Simulation summary

O vacancy with added H near the interface of orthorhombic Hf0.5Zr0.5O2(100) on amorphous Al2O3, 0.0 Å into the a-Al2O3 from interface 1 by HISS (remark: one site in one model; the same calculation in HSE06 missed its lab check) -> Fermi energy, from the orthorhombic Hf0.5Zr0.5O2 VBM, at which charge states +1 and -1 are equally stable 5.81 eV